When a-C41N13O7Si39 (mass density 2.547 g cm⁻³) is calculated with r²SCAN+rVV10 (remark: a learned potential made the glass), the hydrostatic pressure is -4.8 GPa.
We ran r²SCAN+rVV10 on a-Si0.67B0.21H0.12 (mass density 2.285 g cm⁻³) (remark: a learned potential made the glass) and found that its hydrostatic pressure is 0.8 GPa.
We ran r²SCAN+rVV10 on amorphous C80H20 at 2.340 g/cm³ (remark: a learned potential made the glass) and found that its hydrostatic pressure is 5.0 GPa.
We ran r²SCAN+rVV10 on a-Si0.59N0.41 (mass density 2.867 g cm⁻³) (remark: a learned potential made the glass) and found that its hydrostatic pressure is 1.3 GPa.